First-principles data

GGA-PBE run on rhombohedral Na2Li4InSb(10-10) (R-3m), 4.2 Å film finished: work function Φ = 2.04 eV
GGA-PBEsol run on FeCoNi2 (P4mm), (110) surface, 5.2 Å film finished: work function Φ = 4.87 eV
GGA-PBE run on monoclinic TiSnS4 (P2/m), freestanding sheet, 2 layers (remark: doubtful) finished: work function Φ = 6.38 eV
GGA-PBE run on D022 VNi3(100), 3.5 Å film finished: work function Φ = 4.69 eV